Computed values

PBEsol ΔSCF on r2SCAN+rVV10 geometries gives a Ti atom (in Br2HOTi; bonded to O and 2 Br, and to 2 O of the surface) of the adsorbed product of the step O-TiBr3* + H2O → O-TiBr2(OH)* + HBr (earlier: TiBr4 binds at O-H and loses Br as HBr) on hydroxylated anatase TiO2(001), with 4.7 terminal OH per nm² (coverage 0.78 per nm²) (remark: not checked against measurements; the real surface's full reconstruction is left out; the product may have lower forms; less sure for a transition metal in a compound) a Ti 2p3/2 CLS relative to Ti coordinated to 4 Br in an isolated TiBr<sub>4</sub> molecule of -1.28 eV.